DFT results

We ran r2SCAN on substitutional C on the N site in hexagonal InN (12.5% C substitution) (remark: doubtful: the moment doesn't fit the electron count, so bands are partly filled on this k-mesh) and found that its calculated highest occupied to lowest unoccupied eigenvalue gap is 0.000 eV. We ran r2SCAN on FeB-type TiSi(100) surface (Pnma) (13.1-Å-thick slab) (remark: doubtful: it includes the strain energy of another functional's geometry) and found that its specific surface energy is 2.4 J/m². When ordered Zr0.5Ti0.5Si (Pmn2_1) is calculated with PET-OMAD-S (machine-learned potential) (remark: without LO-TO splitting), the highest-frequency Γ mode without LO–TO splitting is 427 cm-1. We ran PBE on the (010) surface of VW (Cmmm) (4.4 Å film) (remark: doubtful: it includes the strain energy of another functional's geometry) and found that its specific surface energy is 2.9 J/m².